## L21 FeRu2Si(331)
r2SCAN results
surface formation energy: 2.77 J/m2

## HfSbTi(112) (space group I4/mmm)
r2SCAN results
surface formation energy: 1.44 J/m2

## Cr7Ho8O32W (space group I222)
r2SCAN+U results
remark: 4f moments left out
net magnetic moment μ: 0.17 μB per atom

## CaHg8O16Zn7 (space group C2/m)
r2SCANh results
ΔH_f: -1.06 eV/atom